Computed values

Compound & Symmetry & System & Method & Remark & Result \\
\hline
dissociation of adsorbed CH3CH(CH3)OH into adsorbed CH3C(CH3)OH and H on Br-precovered Mo(110) (5.3 Br atoms per nm²) & - & slab area 1.12 × 10⁻¹⁴ cm² per cell & RPBE//rev-vdW-DF2 & the layer rearranges into a higher form than its reference, and a lower one may exist & transition-state energy relative to the gas-phase reactant 1.99 eV; ΔΔE_TS (covered − clean, each vs. gas phase) 1.02 eV \\
[Hf(C5H7O2)2(H2O)4]²⁺ in aqueous solution & - & square antiprismatic, singlet, ligand bound by 4 carbonyl O; ligand, in any protonation state: acetylacetonate & ωB97M-V/SMD//B3LYP-D4 with no outer waters & - & E_HOMO -9.294 eV; E_LUMO (possibly a diffuse state) 0.119 eV; continuum solvation free energy ΔG_solv -744.9 kJ mol⁻¹; magnitude of the dipole moment with the center of mass as origin 8.99 D \\
α-quartz SiO2 & P3221 & Al on Si's site next to S on O's site, charge +2, spin 1/2, about C1 symmetry, nucleus: Al with 4 O at 1.66 to 1.92 Å and 1 Si at 2.62 Å, part of the defect, 3.57 Å from the atom with the most spin & PBEsol on HSE06 geometries & the isotropic part lacks core polarization & ²⁷Al isotropic hyperfine coupling constant -1.41 MHz; ²⁷Al anisotropic hyperfine constant b (A∥ = a + 2b) 0.49 MHz \\
amorphous Ga2O3 & - & Ga atom (bonded to 5 O; 3.06 Å from the defect) at interstitial H (charge -1; as a hydroxyl; nearest metals Ga at 2.5 Å, Ga at 2.6 Å, Ga at 3.1 Å, Ga at 3.1 Å and Ga at 3.2 Å) & LAK on r²SCAN geometries & such values missed their lab check; a learned potential made the glass; metals trap two of the electrons; includes a lasting rearrangement of the glass & ⁷¹Ga quadrupole coupling C_Q (eQV_zz/h) -20.6 MHz \\